First-principles data

Q: What does DFT (LDA) give for Cs2IrClBr5 (I4mm)?
A: The magnetic moment per atom is 0.10 μB per atom.